Calculated properties

When Al(C2H5)2I adsorbed on Al3Sc(111) exposing both Al and Sc atoms is calculated with detailed balance with unit sticking on optB88-vdW//rev-vdW-DF2 (remark: the same calculation in rev-vdW-DF2 missed its lab check on binding energies; an adsorbate has partly split; some starts fell apart, so it may be short-lived), the base-10 logarithm of the desorption rate constant in s⁻¹ at 300 °C is 0.3 and the base-10 logarithm of the desorption rate constant in s⁻¹ at 400 °C is 2.8.

We ran detailed balance with unit sticking on rev-vdW-DF2 on Rh(acac)(cod) adsorbed on Rh(100) (acac: acetylacetonate, cod: 1,5-cyclooctadiene) (remark: this method missed its lab check on binding energies; some starts fell apart, so it may be short-lived) and found that its base-10 logarithm of the desorption rate constant in s⁻¹ at 200 °C is -15.6, its base-10 logarithm of the desorption rate constant in s⁻¹ at 300 °C is -9.4 and its base-10 logarithm of the desorption rate constant in s⁻¹ at 400 °C is -5.1.